Calculated properties

RuAuCu4 (space group No. 47) / DFT-LDA (remark: doubtful: it includes the strain energy of another functional's geometry) / formation energy 0.16 eV per atom